DFT-r2SCAN predicts that Ag2 Cu1 Pd6 in No. 12 has a shear modulus of 48.2 GPa, a Young's modulus of 131 GPa, a Poisson ratio of 0.36, a density of 11.2 g/cm³, a hydrostatic bulk modulus of 159 GPa and a universal anisotropy index of 1.5.
DFT-r2SCAN predicts that Eu1 Si2 in No. 141 has a resistivity times mean free path along worst axis of 35.7 ×10⁻¹⁶ Ω m².